Computed values

compound, space group, theory, elastic constant C11 [GPa], elastic constant C12 [GPa], elastic constant C13 [GPa], elastic constant C33 [GPa], elastic constant C44 [GPa], elastic constant C66 [GPa]
Al14 Ni1, P4₂/mnm, r²SCAN, 155, 77.4, 54.7, 181, 10.4, 14.4